Simulation summary

DFT (PBEsol) run on monoclinic calcium metavanadate (CaV₂O₆) (C2/m), Cr replacing vanadium (Cr_{V}), 16.7% Cr finished: total spin moment ms of the cell = 1 μ_B, largest atomic spin magnetic moment = 0.736 μ_B
DFT (PBEsol) run on trigonal ordered Mg₀.₂₅Hg₀.₁₂₅Zn₀.₆₂₅S (P3m1), Sb replacing S (SbS) (site 3 of 8), 1 in 24 (remark: doubtful: the moment doesn't fit the electron count, so bands are partly filled on this k-mesh) finished: total spin moment ms of the cell = 0.714 μ_B, largest atomic spin magnetic moment = 0.176 μ_B